Computed values

* Zr6WPt in I4/mmm, on the lattice of Nb6WPt: HSE06 near-Fermi-level density of states (DOS, window half-width ≈ 0.2 eV) 0.776 states/eV per atom
* tetragonal SrAlSi in P4/nmm, #129: r2SCAN near-Fermi-level density of states (DOS, window half-width ≈ 0.2 eV) 0.618 states/eV per atom, isotropically averaged Drude plasma energy 4.227 eV, free-carrier plasma energy in the ab plane 4.767 eV, c-axis Drude plasma frequency 2.856 eV, ρ_0λ averaged over transport directions 15.18 10⁻¹⁶ Ω m², product of resistivity and electron mean free path in the ab plane 12.37 10⁻¹⁶ Ω m²
* hexagonal SnSTe in P63mc, #186, +2% uniaxial strain along [1-100], other dimensions held: mBEEF near-Fermi-level density of states (DOS, window half-width ≈ 0.2 eV) 0.158 states/eV per atom
* trigonal InAl3N2As2 in P3m1, #156, +0.5% biaxial strain in the (11-20) plane: HSE06 near-Fermi-level density of states (DOS, window half-width ≈ 0.2 eV) 0.051 states/eV per atom
* hexagonal Nb2BAs in P63/mmc, #194: r²SCAN+SOC near-Fermi-level density of states (DOS, window half-width ≈ 0.2 eV) 0.279 states/eV per atom
* trigonal ordered PtSe1.5Te0.5 in P3m1, #156, at 0.5 GPa: r²SCAN+rVV10 near-Fermi-level density of states (DOS, window half-width ≈ 0.2 eV) 0.266 states/eV per atom
* trigonal La2Au in P-3m1, #164, on the lattice of La2Ir: PBEsol near-Fermi-level density of states (DOS, window half-width ≈ 0.2 eV) 1.496 states/eV per atom, isotropically averaged Drude plasma energy 3.634 eV, c-axis Drude plasma frequency 3.661 eV, product of resistivity and electron mean free path in the ab plane 13.94 10⁻¹⁶ Ω m², ρλ figure of merit for c-axis transport 13.67 10⁻¹⁶ Ω m²
* tetragonal CaCuAl in P4/nmm, #129, on the lattice of CaPtAl: LDA near-Fermi-level density of states (DOS, window half-width ≈ 0.2 eV) 0.525 states/eV per atom
* ScHfAl in P4/nmm, on the lattice of ScHfSn: LDA near-Fermi-level density of states (DOS, window half-width ≈ 0.2 eV) 0.989 states/eV per atom
* Heusler MnFe2Si: MS0 near-Fermi-level density of states (DOS, window half-width ≈ 0.2 eV) 0.892 states/eV per atom, average band velocity magnitude at E_F 1.439 10⁵ m/s, spin polarisation in the vicinity of the Fermi level 99.99 %, highest spin moment of any atom 2.446 μB
* Ti2RuZn in P4/mmm: rev-vdW-DF2 near-Fermi-level density of states (DOS, window half-width ≈ 0.2 eV) 0.459 states/eV per atom, average band velocity magnitude at E_F 3.210 10⁵ m/s, G_Hill 75.95 GPa, E_VRH 196.9 GPa, stiffness matrix element C11 288.7 GPa, stiffness matrix element C12 104.7 GPa
* rhombohedral Ir2CuAl4 in R-3m, #166, +0.75% shear strain between [1-100] and [11-20]: r2SCAN near-Fermi-level density of states (DOS, window half-width ≈ 0.2 eV) 0.232 states/eV per atom, ΔE vs. the undeformed cell 0.213 meV per atom, shear stress τ 0.625 GPa
* hexagonal Mg3Pd2Ag3 in P-62m, #189: TPSS near-Fermi-level density of states (DOS, window half-width ≈ 0.2 eV) 0.336 states/eV per atom
* tetragonal Zr2NbRh in P4/mmm, #123: r²SCAN-L near-Fermi-level density of states (DOS, window half-width ≈ 0.2 eV) 1.034 states/eV per atom, average band velocity magnitude at E_F 3.422 10⁵ m/s
* MoPt2 in Immm: LDA near-Fermi-level density of states (DOS, window half-width ≈ 0.2 eV) 0.602 states/eV per atom, average band velocity magnitude at E_F 5.422 10⁵ m/s
* Ti4NiAg in P4/mmm: PBEsol near-Fermi-level density of states (DOS, window half-width ≈ 0.2 eV) 0.689 states/eV per atom, G_Hill 57.91 GPa, E_VRH 152.4 GPa, stiffness matrix element C11 226.8 GPa, stiffness matrix element C12 73.04 GPa, stiffness matrix element C13 119.8 GPa
* trigonal TiWVC3 in P3m1, #156, +0.5% biaxial strain in the (10-10) plane: r2SCAN near-Fermi-level density of states (DOS, window half-width ≈ 0.2 eV) 0.468 states/eV per atom, ΔE vs. the undeformed cell 1.023 meV per atom, average of the two in-plane principal stresses (tension taken as positive) 3.302 GPa
* tetragonal La2Sc2Si2N in I4/mmm, #139: rSCAN near-Fermi-level density of states (DOS, window half-width ≈ 0.2 eV) 0.831 states/eV per atom
* epsilon-Ni3N: BLYP near-Fermi-level density of states (DOS, window half-width ≈ 0.2 eV) 0.591 states/eV per atom
* Cu3Au-type HfPt3, -2.25% biaxial strain in the (001) plane, other dimensions held: PBEsol near-Fermi-level density of states (DOS, window half-width ≈ 0.2 eV) 0.068 states/eV per atom, ΔE vs. the undeformed cell 31.39 meV per atom, average of the two in-plane principal stresses (tension taken as positive) -14.98 GPa
* rhombohedral TaNbCo3Cu in R3m, #160: LDA (VWN) near-Fermi-level density of states (DOS, window half-width ≈ 0.2 eV) 1.226 states/eV per atom
* tetragonal Y4ZrCu in P4/mmm, #123: vdW-DF2 near-Fermi-level density of states (DOS, window half-width ≈ 0.2 eV) 1.328 states/eV per atom
* hexagonal TaTi2C in P63/mmc, #194, on the lattice of TaMo2C: WC near-Fermi-level density of states (DOS, window half-width ≈ 0.2 eV) 0.886 states/eV per atom
* tetragonal Ti2Ni in I4/mmm, #139, on the lattice of Ti2Pd: MS2 near-Fermi-level density of states (DOS, window half-width ≈ 0.2 eV) 0.812 states/eV per atom, average band velocity magnitude at E_F 3.425 10⁵ m/s
* LaIrCoO6 in P312: PBEsol near-Fermi-level density of states (DOS, window half-width ≈ 0.2 eV) 0.501 states/eV per atom, spin polarisation in the vicinity of the Fermi level 8.23 %, highest spin moment of any atom 0.711 μB
* tetragonal YB2C2 in I4/mcm, #140: LDA near-Fermi-level density of states (DOS, window half-width ≈ 0.2 eV) 0.169 states/eV per atom
* orthorhombic CuPS in Pmn21, #31: revTPSS near-Fermi-level density of states (DOS, window half-width ≈ 0.2 eV) 0.349 states/eV per atom
* tetragonal Ir2PtNi in I-4m2, #119: AM05 near-Fermi-level density of states (DOS, window half-width ≈ 0.2 eV) 1.150 states/eV per atom, average band velocity magnitude at E_F 3.439 10⁵ m/s
* orthorhombic Sc2B3C in Imm2, #44: PBEsol near-Fermi-level density of states (DOS, window half-width ≈ 0.2 eV) 0.219 states/eV per atom, G_Hill 223.3 GPa, E_VRH 500.5 GPa, Poisson's ratio (Hill) 0.121, isotropic aggregate V_P 11.34 km/s, transverse acoustic velocity v_T in polycrystalline form 7.450 km/s
* monoclinic CuIn4Sb in C2/m, #12, on the lattice of AgIn4Sb: PBEsol near-Fermi-level density of states (DOS, window half-width ≈ 0.2 eV) 0.450 states/eV per atom, isotropically averaged Drude plasma energy 7.515 eV, ρ_0λ averaged over transport directions 9.568 10⁻¹⁶ Ω m²
* orthorhombic WAlS4 in Cmmm, #65, +1.8% shear strain between [100] and [001]: optPBE-vdW near-Fermi-level density of states (DOS, window half-width ≈ 0.2 eV) 0.615 states/eV per atom, ΔE vs. the undeformed cell 1.196 meV per atom, shear stress τ 1.087 GPa
* MgPd2Cu in Fm-3m: HSE06 near-Fermi-level density of states (DOS, window half-width ≈ 0.2 eV) 0.130 states/eV per atom, G_Hill 57.39 GPa, E_VRH 149.0 GPa, stiffness matrix element C11 167.2 GPa, stiffness matrix element C12 101.3 GPa, stiffness matrix element C44 83.19 GPa